We ran DFT-r2SCAN on Gd2NaO6Ta in P21/c and found that its distance to the convex hull is 23 meV atom⁻¹, its cohesive energy per atom is 6.72 eV per atom, its volumetric mass density is 7.87 g/cm^3 and its ΔEf with SOC is -3.311 eV per atom.
When TbAgTe2 in P-421m is calculated with r2SCAN+rVV10, the average Bader volume of Ag is 23.3 Å³, the average Bader volume of Tb is 17.9 Å³ and the average Bader volume of Te is 38.0 Å³.
We ran r2SCAN+rVV10 on BiCs2Mg2P in P4mm and found that its electron DOS mass mde is 0.48 m₀, its 300 K effective density of conduction-band states NC is 8.4e+18 cm⁻³, its E_CB2 − E_CB1 is 0.22 eV, its hole effective mass is 0.59 m₀, its density-of-states mass md* for holes is 2.0 m₀ and its effective density of states in the valence band at 300 K is 7e+19 cm⁻³.
We ran DFT-r2SCAN on LiCl·H2O in Cmcm and found that its electric field gradient Vzz at O is -13.8 ×10²¹ V/m², its (Vxx − Vyy)/Vzz at the O site is 0.77, its O quadrupolar coupling constant CQ (absolute value) is 8.57 MHz, its highest ν_NQR(O) is 2.36 MHz, its electric field gradient Vzz at H is 3.63 ×10²¹ V/m² and its (Vxx − Vyy)/Vzz at the H site is 0.13.